First-principles data

| Formula | Space group | System | Method | Remark | Result |
|---|---|---|---|---|---|
| TaNbCN | P3m1, no. 156 | sulfur on the nitrogen site (S(N)), substituted fraction x = 1/9 | DFT-PBEsol | - | density of states N(E) averaged over approximately E_F ± 0.4 eV 0.468 states/eV per atom |
| ruthenium dioxide | Pa-3, no. 205 | neutral oxygen vacancy (V(O)), supercell size: 24 atoms | DFT-PBE | - | density of states N(E) averaged over approximately E_F ± 0.4 eV 0.597 states/eV per atom |
| MoVS₂Se₂ | P3m1, no. 156 | neutral selenium vacancy (Vac(Se)) (next to 3 Mo), supercell size: 24 atoms | DFT-PBE | - | density of states N(E) averaged over approximately E_F ± 0.4 eV 0.367 states/eV per atom; spin polarisation near the Fermi level -18.56 %; net magnetic moment of the simulation cell (spin only) 3.264 μB; maximum local spin moment 0.768 μB |
| RuNiAl₂ | P4/mmm, no. 123 | iron on the nickel site (Fe(Ni)), 25% Fe-doped | DFT-PBE | - | density of states N(E) averaged over approximately E_F ± 0.4 eV 0.489 states/eV per atom |
| PbSiGe₂ | P-4m2, no. 115 | neutral interstitial germanium (Geᵢ), supercell size: 32 atoms | DFT-r2SCAN | doubtful: the cells may differ in a second way, such as a distortion that only some of them made, so their differences needn't come from the stated change | density of states N(E) averaged over approximately E_F ± 0.4 eV 0.320 states/eV per atom |
| Al₂NP | C222, no. 21 | oxygen on the phosphorus site (O(P)), +0.8% biaxial strain in the (110) plane (indexed on the ordered cell), 1 in 8 | PBE+D3(BJ) | - | density of states N(E) averaged over approximately E_F ± 0.4 eV 0.080 states/eV per atom |
| ZrTi2N3 | P-3m1 | Nb substituting for Zr, 25% Nb | rev-vdW-DF2 | - | density of states N(E) averaged over approximately E_F ± 0.4 eV 0.411 states/eV per atom |
| HfZrN₂ | P-6m2, no. 187 | vanadium on the zirconium site, substituted fraction x = 1/9 | vdW-DF-C09 | - | density of states N(E) averaged over approximately E_F ± 0.4 eV 0.288 states/eV per atom |
| Ge₂InSbTe₅ | P3m1, no. 156 | neutral antimony vacancy (V(Sb)), supercell size: 36 atoms | DFT-r2SCAN | doubtful | density of states N(E) averaged over approximately E_F ± 0.4 eV 0.276 states/eV per atom |
| Co₃NiFe₄ | Im-3m, no. 229 | manganese on the nickel site (Mn(Ni)), substituted fraction x = 1/4 | r2SCAN+rVV10 | - | density of states N(E) averaged over approximately E_F ± 0.4 eV 0.556 states/eV per atom; spin polarisation near the Fermi level -50.69 %; net magnetic moment of the simulation cell (spin only) 74.55 μB; maximum local spin moment 3.077 μB |
| PdZn | R-3m, no. 166 | neutral zinc vacancy (V(Zn)), supercell size: 32 atoms | DFT (LDA) | - | density of states N(E) averaged over approximately E_F ± 0.4 eV 0.392 states/eV per atom |
| TaNbC2 | P-6m2 | Mo substituting for Nb, 1 in 8 | DFT-PBEsol | - | density of states N(E) averaged over approximately E_F ± 0.4 eV 0.404 states/eV per atom |
| Ge₂SiC | P3m1, no. 156 | manganese on the silicon site (Mn(Si)) (next to 4 C), substituted fraction x = 1/8 | DFT-PBEsol | - | density of states N(E) averaged over approximately E_F ± 0.4 eV 0.170 states/eV per atom; spin polarisation near the Fermi level 15.50 %; net magnetic moment of the simulation cell (spin only) 4.465 μB; maximum local spin moment 3.286 μB |
| VPtSe₂Te₂ | Pm, no. 6 | arsenic on the selenium site (As(Se)) (next to 2 Pt and 1 V), substituted fraction x = 1/8 | PBE+D3(BJ) | - | density of states N(E) averaged over approximately E_F ± 0.4 eV 0.466 states/eV per atom; spin polarisation near the Fermi level 42.74 %; net magnetic moment of the simulation cell (spin only) 3.745 μB; maximum local spin moment 1.050 μB |
| TiMoN₂ | P3m1, no. 156 | vanadium on the molybdenum site (site 2 of 2), substituted fraction x = 1/8 | DFT-PBEsol | - | density of states N(E) averaged over approximately E_F ± 0.4 eV 0.500 states/eV per atom |
| Ta₂VC₃ | I4/mmm, no. 139 | neutral tantalum vacancy (Vac(Ta)), supercell size: 30 atoms | DFT-r2SCAN | - | density of states N(E) averaged over approximately E_F ± 0.4 eV 0.358 states/eV per atom |